First-principles data

Calculations on the aqueous deprotonation step [CrCl4(H2O)2]⁻ → [CrCl4(OH)(H2O)]²⁻ + H⁺ with PBE0-D3(BJ)/SMD//B3LYP-D4 with no outer waters and a literature proton hydration energy (remark: the same calculation in ωB97M-V/SMD missed its lab check; the method's mean absolute error on like measurements is 4.1 log units) yield a pKa (25 °C) of 11.3. Calculations on an O atom (bonded to 2 In and 2 Ga; to 2 In and 1 Ga without the defect; 2.96 Å from the defect) at interstitial H (charge -1; as a hydroxyl; nearest metals Ga at 2.3 Å, Ga at 2.5 Å, In at 2.7 Å, Ga at 2.9 Å and In at 3.1 Å) in amorphous ternary oxide containing indium and gallium in a mole ratio of 1 to 2 with r2SCAN meta-GGA (remark: such values missed their lab check; a learned potential made the glass; metals trap two of the electrons, and in HSE06 such forms are almost never as stable as charge +1) yield an electric quadrupole coupling constant C_Q of the O-17 nucleus of 3.33 MHz and an EFG asymmetry parameter η of 0.85. With LAK on r2SCAN geometries, we obtain for hexagonal ZnO (P63mc) in which Si substitutes for 2.08% of the Zn (dopant concentration 8.8×10²⁰ cm⁻³) (neutral dopants in a periodic supercell, undoped r2SCAN lattice parameters, without SOC) (remark: not checked against measurements) a theoretical band gap E_g of the undoped host of 1.462 eV. With r2SCAN+rVV10, we obtain for an isolated slab with 3 metal-atom layers built from bulk P21/c ZrO2 in the (-111) orientation (bare surfaces) (remark: not checked against measurements) an average bond length of 2-fold coordinated surface O of 1.98 angstrom, an average Bader charge on surface O atoms bonded to 2 cations of -1.21 e, an average bond length of 3-fold coordinated surface O of 2.15 angstrom, an average Bader charge on surface O atoms bonded to 3 cations of -1.34 e, an average bond length of 4-fold coordinated surface O of 2.20 angstrom and an average Bader charge on surface O atoms bonded to 4 cations of -1.36 e. With r2SCAN meta-GGA, we obtain for an O atom (bonded to 1 In, 1 Ga and 1 Zn; to 1 In, 1 Ga and 2 Zn without the defect; 1.51 Å from the defect) at interstitial H (charge -1; as a hydroxyl; nearest metals Ga at 2.3 Å, Zn at 2.4 Å, Zn at 2.5 Å, Ga at 2.6 Å and In at 2.8 Å) in amorphous In-Ga-Zn oxide (In:Ga:Zn = 1:1:2) (remark: such values missed their lab check; a learned potential made the glass; metals trap two of the electrons, and in HSE06 such forms are almost never as stable as charge +1; includes a lasting rearrangement of the glass; the sign means little, as η is near 1) an electric quadrupole coupling constant C_Q of the O-17 nucleus of 2.42 MHz and an EFG asymmetry parameter η of 0.97. Calculations on Pd4S (space group No. 114) (r2SCAN-optimized geometry) with DFT (PBEsol) yield a product of bulk resistivity and electron mean free path for current along a, with constant mean free path of 18.1 ×10⁻¹⁶ Ω m², a ρλ along the c axis at constant λ of 34.0 ×10⁻¹⁶ Ω m² and a resistivity-mean free path product ρλ in the constant-λ approximation (from the orientationally averaged conductivity) of 21.4 ×10⁻¹⁶ Ω m². With ωB97M-V//ωB97X-D3(BJ), we obtain for gaseous Mo(OH)2 (name: dihydroxomolybdenum) an energy of the relaxed cation relative to the cation at the neutral geometry of -0.81 eV and an energy of the relaxed anion relative to the anion at the neutral geometry of -0.12 eV. Calculations on the dissociative attachment process e + MoHCl → H⁻ + MoCl in the gas phase with CCSD(T)//ωB97X-D3(BJ) (remark: not checked against measurements) yield a thermochemical onset at 0 K of 1.73 eV.